crystal & system & theory & remark & change in adsorption energy relative to the clean surface (positive = weaker binding) [eV] \\
\hline
CH$_{3}$CH$_{2}$OH adsorbed on the (110) face of molybdenum with an existing adlayer of 2.3 acac/nm² & 1.75 nm² cell, acac: acetylacetonate & r2SCAN+rVV10//rev-vdW-DF2 & the same calculation in rev-vdW-DF2 missed its lab check on clean surfaces; the layer has a lower arrangement that the search missed; the clean surface's cell may differ in width & -0.08 \\